Computed values

Q: What does DFT (LDA) give for Ga<sub>4</sub>SbAs<sub>3</sub> (No. 215)?
A: The cell volume per atom is 23.6 Å^3/atom.

Q: What does PET-OMat-S+D3(BJ) (machine-learned potential) give for In<sub>5</sub>GaPAs<sub>5</sub> (No. 156) ((0001) biaxial strain, ε = +0.75%)?
A: The strain energy per atom is 1.116 meV per atom and the avg. in-plane stress (+ = tension) is 0.864 GPa.

Q: What does revPBE give for ZrTa<sub>2</sub>C<sub>3</sub> (No. 164) (remark: doubtful: it includes the strain energy of another functional's geometry)?
A: The ΔE<sub>f</sub> is -0.78 eV per atom.

Task: estimate the PBE0@PBE result for KO3Br (R3m) (+1.6% uniaxial strain along [1-100]).
Answer: computed band-gap energy 6.29 eV